Computed values

According to (RPA+rSE)@PBEsol//r2SCAN+rVV10, the reaction O(surface) + 2 HF(g) → 2 F(surface) + H2O(g) on reorganized amorphous HfO2 surface with F after removal of 2.5 O/nm² and addition of 2 F in place of each (lateral cell area of 1.20 nm²) (remark: not checked against measurements; a rebuilt layer, which a real surface needn't reach; one patch of a glass that a learned potential made; rSE may overbind here; the slab may be too thin) has a mean reaction energy (from zero up to this coverage) of -1.66 eV.